Simulation summary

compound	symmetry	method	remark	electron effective mass [m_e]
AlScBi₂O₆	P4/mmm, #123	revPBE	-	0.17
HfNF	F4̄3m, #216	LDA	-	0.98
Al5P4As	I-4	r2SCAN	doubtful	0.32
ordered Ga₀.₂₅Al₀.₇₅Sb	Cc, #9	PBEsol	-	0.08